DFT results

PBEsol+D3(BJ) gives As2OSi2 in Cmc21 a hole mass (harmonic mean over directions) of 0.623 m_e.

DFT-PBEsol gives BaO6SrTi2 in P4/mmm (under biaxial strain of +2% in the (001) plane, other dimensions fixed) (remark: doubtful) a hole mass (harmonic mean over directions) of 1.208 m_e and an energy relative to the unstrained cell of 12.51 meV/atom.

DFT-PBEsol predicts that CaMgO2 in R-3m (+2% equibiaxial strain in (11-20)) has a hole mass (harmonic mean over directions) of 0.887 m_e, an energy relative to the unstrained cell of 7.292 meV/atom and a mean in-plane stress, positive in tension of 5.244 GPa.

DFT (LDA) predicts that MgO4Sn3 in P4mm has a hole mass (harmonic mean over directions) of 0.969 m_e.

DFT-PBEsol predicts that Y2PbTiO6 in R32 has a hole mass (harmonic mean over directions) of 4.364 m_e.

PBE+D3(BJ) gives gallium monosulfide in P63mc a hole mass (harmonic mean over directions) of 0.404 m_e.

optB88-vdW gives Al5In3Sb8 in Cm a hole mass (harmonic mean over directions) of 0.109 m_e.

DFT-PBEsol gives a two-dimensional (2D) nanosheet of GaIn5Se6 (strained +1.5% along both in-plane axes) (remark: doubtful) a hole mass (harmonic mean over directions) of 3.566 m_e.